Simulation summary

tetragonal Li2CaTa2O7 in I4/mmm was studied in r2SCAN, where its magnetic moment per atom equals 0.00 μB/atom.
Within PBE, orthorhombic CsSrVO4 in Cmcm is found to have a magnetic moment per atom of 0.00 μB/atom.
Within r²SCAN+rVV10, orthorhombic Ba2SrCl6 in Immm is found to have a magnetic moment per atom of 0.00 μB/atom.
monoclinic Bi2CoMnO6 in P21/c was studied in r2SCAN, where its magnetic moment per atom equals 0.60 μB/atom.